Computed values

According to LDA, a (10-11)-oriented surface of Ta<sub>2</sub>W<sub>3</sub>Mo<sub>2</sub> (R-3m) (11.4 Å thick) has an electron work function of 3.75 eV. According to LDA, a neutral W vacancy defect (site 3 of 3) in VW<sub>5</sub>N<sub>6</sub> (P-6m2) (simulation box of 48 atoms) has a density of electronic states g(E) within roughly 0.4 eV on either side of the Fermi level of 0.402 states/eV per atom. According to PBEsol, a (010) film of Sr<sub>3</sub>PdCu (≈8-Å-thick layer with the outermost Sr substituted by Na, indices in the ordered crystal's lattice basis) has a density of electronic states g(E) within roughly 0.2 eV on either side of the Fermi level of 0.518 states/eV per atom. According to PBEsol, a neutral vanadium antisite on the Ti site in Ti<sub>2</sub>VAu (P4<sub>2</sub>/mmc) (simulation box of 32 atoms) has a density of electronic states g(E) within roughly 0.4 eV on either side of the Fermi level of 1.042 states/eV per atom.